cyclo[CH2CH2CH2CH2CHCH] adsorbed on silicon-terminated C54-TiSi2(111) was studied in rev-vdW-DF2 (remark: this method missed its lab check), where its adsorption energy E_ads (negative = bound) equals -0.84 eV and its E_form using CH4 gas and H2 gas as references equals 4.39 eV.
Within scalar-relativistic PBE0, an isolated neutral C–F atom pair (lowest electronic state found, relative to the separated-atom limit) (remark: not checked against measurements) is found to have an interaction energy at a separation of 0.6 Å of 72.88 eV, an interaction energy at a separation of 0.7 Å of 33.74 eV, an interaction energy at a separation of 0.8 Å of 13.40 eV, an interaction energy at a separation of 0.9 Å of 2.843 eV, an interaction energy at a separation of 1 Å of -2.415 eV and an interaction energy at a separation of 1.1 Å of -4.818 eV.
tetragonal HfO2 in P42/nmc with Gd at 12.5% and Ge at 6.25% of the cation sites and O vacancies at 3.12% of the O sites for charge neutrality (zero stress, one Hf26Gd4Ge2O62 special quasirandom structure (SQS)) was studied in HSE06 (remark: not checked against measurements; the tetragonal cell is distorted, and is tetragonal only on average; 4f levels left out), where its calculated bandgap (counting any defect levels) equals 5.87 eV.
Within r2SCAN+rVV10//rev-vdW-DF2, dissociation of adsorbed SiI3OC(CH3)(CHC(CH3)(O)) into adsorbed SiI2OC(CH3)(CHC(CH3)(O)) and an adsorbed I atom on the Ni/Si-terminated (111) surface of NiSi (remark: the same calculation in rev-vdW-DF2 missed its lab check; the barrier may be too low, as DFT didn't follow the whole path) is found to have an apparent activation barrier, referenced to the gas-phase reactant of -2.58 eV.
the gas-phase ligand exchange Ru(C2H5)Cp(CO)2 + SiCl4 → RuCpCl(CO)2 + SiCl3CH2CH3 was studied in PW6B95-D3(BJ)//ωB97X-D3(BJ) (remark: not checked against measurements; part of the path wasn't followed, so the barrier may be higher), where its singlet TS enthalpy relative to isolated reactants (T = 298 K) equals 133.8 kJ/mol.
Within RPBE, S interstitial at the asymmetric 70° (10 -6 -4 1)/(8 -6 -2 -9) grain boundary in hcp Ru (site at rank 25 of 76 in descending stability according to a machine-learned interatomic potential, solute atoms per area 0.99 nm⁻²) (remark: not checked against measurements) is found to have an energy of segregation from the most favorable bulk Ru site (negative for exothermic segregation) of -1.77 eV.
Within r2SCAN+SOC, CaGa2Al2 (space group I4/mmm, No. 139) (r²SCAN geometry) is found to have a mean Fermi velocity vF of 8.07 ×10⁵ m/s.
Within r2SCAN-D4//ωB97X-D3(BJ), gaseous Sb(NMe2)3 (name: tris(dimethylamido)antimony) (remark: not checked against measurements) is found to have a vertical IE of 6.97 eV and an adiabatic ionisation energy of 6.82 eV.
Within PBEsol, the band of the Si-O stretch of OH bonded to Si (mixed with the bend of OH bonded to Si; motion of the slab's own bonds; 5 modes per cell) at the reacting site before the step O-H* + HfBr4 → O-HfBr3* + HBr on α-cristobalite SiO2(101) with 4.9 single silanols per nm² (1.6 nm² cell) (remark: such values missed their lab check in r2SCAN+rVV10) is found to have a mean harmonic wavenumber weighted by IR intensity of 905 1/cm.
Within HSE06, a substitutional nitrogen impurity (N_O) in amorphous In-Ga-Zn-O of composition In:Ga:Zn = 2:1:1 (O site originally coordinated by two Zn at 1.91 and 1.95 Å and two In at 2.18 and 2.28 Å) (remark: a learned potential made the glass; not checked against measurements, and a related check on crystals missed; a single hole may be bound too weakly; one site in one model) is found to have a U_eff of 0.23 eV.
Within RPBE//r2SCAN+rVV10, the reaction Al* + 3 F* + 2 CH4(g) → Al vacancy + AlF(CH3)2(g) + 2 HF(g) at a top Al atom (originally bonded to 5 F) on (11-20) facet of α-AlF3 (simulation cell with a 1.39 nm² cross-section parallel to the surface) (remark: r2SCAN+rVV10 missed its lab check on which materials etch) is found to have a total reaction energy per atom removed of 5.78 eV.
Within HISS, N on O's site in amorphous Ga2O3 (at an O site originally bonded to Ga at 1.85 Å, Ga at 1.85 Å, Ga at 1.96 Å) (remark: a learned potential made the glass; not checked against measurements, and a related check on crystals missed; one site in one model) is found to have a (1-/1+) defect level below the bottom of the conduction band of 1.85 eV and a (1-/1+) defect level above the top of the valence band of 2.88 eV.